First-principles data

formula & space group & case & method & remark & result & experiment \\
\hline
HfZr2N3 & Cm & -1.2% uniaxial strain along [001] & PBEsol & - & D(E) averaged from about 0.4 eV below to about 0.4 eV above E$_F$ 0.248 states/eV per atom; energy relative to the unstrained structure 1.979 meV atom⁻¹; uniaxial stress σ (positive in tension) -4.530 GPa & - \\
B1 ZnO & - & +1.6% (001) biaxial strain & GW (G0W0 from LDA) & - & theoretical E$_g$ 2.46 eV & unstrained ZnO (phase not stated): band gap 3.2 eV (near room temperature) \\
GaIn$_3$S$_6$ & R3 & -3% (0001) biaxial strain & PBEsol & - & direction-averaged hole mass m$_h$ (harmonic mean) 0.560 m₀; energy relative to the unstrained structure 20.91 meV atom⁻¹; mean in-plane stress σ$_∥$ (positive = tensile) -5.290 GPa & - \\
TlPt$_2$S$_3$ & P-3m1 & -0.75% (0001) biaxial strain & SevenNet-l3i5 (machine-learned potential) & - & average volume per atom 23.0 Å^3/atom & - \\
TiSiCSn & Pmn2$_1$ & - & MACE-MPA-0 (machine-learned potential) & doubtful: it relaxed to a cell whose proportions differ from the given one's by over 8% & average volume per atom 15.3 Å^3/atom & - \\
Zn$_2$SSe & R3m & - & Stillinger-Weber (force field) & - & shear modulus (VRH average) 34.29 GPa; Young's modulus E in the Hill approximation 90.50 GPa; elastic constant C$_{11}$ 123.9 GPa; elastic constant C$_{12}$ 59.73 GPa; elastic constant C$_{13}$ 59.57 GPa; elastic constant C$_{33}$ 150.2 GPa & - \\
CuW & P4/nmm & (100) biaxial strain, ε$_∥$ = +1.6%, ε$_⊥$ = 0 & PW91 & - & D(E) averaged from about 0.2 eV below to about 0.2 eV above E$_F$ 0.558 states/eV per atom; mean Fermi speed 3.898 10⁵ m/s & - \\
VNI & - & sheet, on the lattice of TaNI & LDA & - & vacuum work function 5.86 eV & - \\